DFT results

r²SCAN+rVV10 gives CsTlGeTe3 (space group #2) a calculated lowest direct energy gap with spin–orbit effects of 0.79 eV.

r²SCAN+rVV10 predicts that C5H4MnN2O5 (space group #4) has an EFG tensor eigenvalue V_zz for Mn of 2.91 ×10²¹ V/m², an asymmetry parameter η of the Mn EFG tensor of 0.45, a modulus of the manganese nuclear quadrupole coupling e²Qq/h of 23.2 MHz and a highest ν_NQR(Mn) of 6.72 MHz.